Simulation summary

a free-standing (11-20) film of 3 cation layers cut from α (corundum, R-3c) Al2O3, indexed on a 4.8 × 4.8 × 13.0 Å cell, bare
functional: one-shot HSE06 on r2SCAN+rVV10 orbitals and geometries
remark: not checked against measurements; it may have no barrier to the lower form; only metastable; the k-mesh can miss a band edge
mean IE of the two faces: 8.08 eV
electron affinity averaged over both surfaces: 3.14 eV
computed band-gap energy (counting any surface states): 4.94 eV

a free-standing (111) film of 5 cation layers cut from cubic P-43m HfO2, at +3% biaxial strain, bare, held to its symmetry
functional: one-shot HSE06 on r2SCAN+rVV10 orbitals and geometries
remark: not checked against measurements; keeps its phase only while its symmetry is held; the k-mesh can miss a band edge
ionization potential E<sub>vac</sub> − E<sub>VBM</sub> at the positively polarized surface: 7.44 eV
IP (P⁻ surface): 7.39 eV
depth of the conduction band minimum below the vacuum level of the positive polar face: 1.97 eV
electron affinity (negative polarization face): 1.92 eV
computed band-gap energy (counting any surface states): 5.47 eV

Pca2_1 Hf<sub>0.5</sub>Zr<sub>0.5</sub>O<sub>2</sub> (101) slab in vacuum (12 cation layers), polar axis c, Hf and Zr in alternate planes, with 1 × (OH⁻ added on the positive face and H⁺ added on the negative face) per 37 Å² cell
functional: r2SCAN+rVV10
remark: the same calculation in HSE06 missed its lab check; sensitive to the arrangement of H; the k-mesh can miss a band edge
depth of the bulk valence band maximum below the vacuum level of the positive polar face: 6.34 eV
IE from the bulk valence band edge (P⁻ face): 5.91 eV

a free-standing (100) film of 8 cation layers cut from tetragonal (P42/nmc) ZrO2, indexed on a 3.6 × 3.6 × 5.2 Å cell, with 2 H2O taken up on each face per 37 Å² cell
functional: r2SCAN+rVV10
remark: not checked against measurements; sensitive to the arrangement of H; the k-mesh can miss a band edge
mean IE of the two faces: 5.54 eV
electron affinity averaged over both surfaces: 1.01 eV
computed band-gap energy (counting any surface states): 4.54 eV

a free-standing (101) film of 6 cation layers cut from rutile (P42/mnm) GeO2, bare
functional: one-shot HSE06 on r2SCAN+rVV10 orbitals and geometries
remark: not checked against measurements; the k-mesh can miss a band edge
mean IE of the two faces: 8.65 eV
electron affinity averaged over both surfaces: 5.20 eV
computed band-gap energy (counting any surface states): 3.45 eV

free-standing brookite TiO<sub>2</sub> nanosheet with (010) faces and 7 cation layers, indexed on a 9.2 × 5.4 × 5.1 Å cell, bare
functional: r2SCAN+rVV10
remark: the same calculation in HSE06 missed its lab check; the k-mesh can miss a band edge
ionization energy from the bulk VBM averaged over both surfaces: 7.45 eV